compound; symmetry; method; result
tetragonal VGeSb; P4/nmm, No. 129; DFT-r2SCAN; electronic density of states at the Fermi level N(EF) 0.26 per eV per atom
Y2MgAl2; P4/mbm; DFT-r2SCAN; "average Y Bader charge 1.45 e; average Mg Bader charge 1.07 e; average Al Bader charge -1.98 e"
tetragonal EuPbTe₂; P4/mmm, No. 123; r2SCAN+rVV10; "mean Bader basin volume V_Bader of Pb 27.8 Å³; mean Bader basin volume V_Bader of Eu 22.1 Å³; mean Bader basin volume V_Bader of Te 44.3 Å³"
rhombohedral GaNaCs₂F₆; R3̄m, No. 166; DFT-r2SCAN; "main component Vzz of the EFG tensor at Na -0.025 ×10²¹ V/m²; EFG asymmetry parameter η at the Na site 0.00; Na quadrupolar coupling constant CQ (absolute value) 0.064 MHz; frequency of the uppermost Na NQR line 0.032 MHz"
orthorhombic YbCmTe₃; Cmcm, No. 63; r2SCAN+rVV10; "5d-projected local density of states at the Fermi level per eV per ytterbium atom 0.091; 4f-projected local density of states at the Fermi level per eV per ytterbium atom 2.87; Cm 6d PDOS at EF (states/eV/Cm atom) 0.073; Cm 5f PDOS at EF (states/eV/Cm atom) 0.056; 5s-projected local density of states at the Fermi level per eV per tellurium atom 0.006; 5p-projected local density of states at the Fermi level per eV per tellurium atom 0.41"
NbCrB2; Amm2; DFT-r2SCAN; "ε′(633 nm) 6.7; imaginary part of the relative permittivity at 633 nm 20"
orthorhombic SnZn₅La₆; Cmmm, No. 65; DFT-r2SCAN; "single-crystal elastic constant C11 86.4 GPa; single-crystal elastic constant C12 26.1 GPa; single-crystal elastic constant C13 38.9 GPa; single-crystal elastic constant C22 75.5 GPa; single-crystal elastic constant C23 40.6 GPa; single-crystal elastic constant C33 64.6 GPa"
monoclinic Ru₅Mn₂Cr; Cm, No. 8; DFT-r2SCAN; "volume scaling exponent of the magnetic moment 1.63; bulk modulus 208 GPa"